DFT results

* Y3BAs4 (space group P3m1, No. 156), at 8 GPa: PET-OMAD-S (machine-learned potential) atomic volume 24.5 Å^3/atom
* TiTaCo6 (space group P4/mmm, No. 123): LDA elastic constant C33 396.7 GPa, elastic constant C44 189.4 GPa, Poisson's ratio νH in the Hill approximation 0.279, polycrystalline longitudinal sound velocity 6.508 km s⁻¹, transverse wave speed cT in a polycrystalline solid 3.601 km s⁻¹, Debye temperature from elastic wave velocities 537.9 K
* NbWHf2O8 (space group Pm, No. 6): vdW-DF density of states within about 0.4 eV of the Fermi energy 0.421 states/eV per atom
* GaAl2Sb3 (space group P3m1, No. 156), (10-10)-plane biaxial strain: +2.4%: PBE (remark: without LO-TO splitting) highest Γ-point phonon frequency 301 cm^-1
* L12 MnNi3 (space group Pm-3m, No. 221): PBEsol (remark: doubtful) mean Fermi velocity ⟨vF⟩ 2.225 10⁵ m/s
* CrCoSn2 (space group P2/m, No. 10): PBEsol heat of formation 0.03 eV/atom
* MgCdSn2O6 (space group R3, No. 146), (11-20)-plane biaxial strain: -0.75%: PBE energy relative to the unstrained structure 1.117 meV/atom, average of the two in-plane principal stresses (tension taken as positive) -1.679 GPa
* Fe3Ni2 (space group C2/m, No. 12), under uniaxial strain of -2.25% in the [001] direction, other dimensions fixed: PBE density of states within about 0.2 eV of the Fermi energy 1.006 states/eV per atom, DOS spin polarization near EF -53.35 %, largest on-site spin moment 2.477 μ_B; vs experimental value: unstrained Fe0.6Ni0.4 (alloy, Fm-3m): ordered moment 2.44 μB (polycrystal, for Fe, 298 K, disordered, neutron scattering)
* PbSnO2, nanosheet: PBEsol cell length a 3.855 Å, mean distance to the closest neighbouring atom 2.253 Å, thickness excluding van der Waals radii 2.383 Å, minimum distance from O to its nearest neighbors 2.239 Å, longest O bond length in the first coordination shell 2.294 Å
* TiTa5Ru6 (space group P2/m, No. 10): PBEsol density of states within about 0.4 eV of the Fermi energy 0.603 states/eV per atom
* Sc2In3GaN6 (space group Cm), +2.4% biaxial strain in the (001) plane, other dimensions held: PBEsol me* 0.15 mₑ
* Ge2SSe, nanosheet, uniaxial ΔL/L0 = +2% along the in-plane direction orthogonal to a shortest lattice vector: PBE (remark: without LO-TO splitting) highest Γ-point phonon frequency 299 cm^-1